First-principles data

compound & symmetry & functional & electron effective mass [m_e] \\
\hline
PdSBrCl & #2 & r2SCAN+rVV10 & 1.20 \\
AlFeTeO6 & #163 & r2SCAN+U & 6.20 \\
PdPtF6 & R-3 & DFT (r2SCAN) & 3.10 \\
B4O5F2 & #12 & r2SCAN+rVV10 & 1.00 \\